We ran r2SCAN+D4 on the (11$\bar{2}$0) face of TeS (P3$_{1}$21) and found that its surface energy is 0.19 J/m². When MnTa19Nb4S16 (Pm) (double counting: fixed, bands: pbesol, kelvin: 600) is calculated with PBEsol+DMFT at 600 K with a fixed double counting, the magnetic ions' share of the states at the poorer edge of the gap by DMFT, taken as 0 if there is no gap or a wide band sets it is 0.00 %.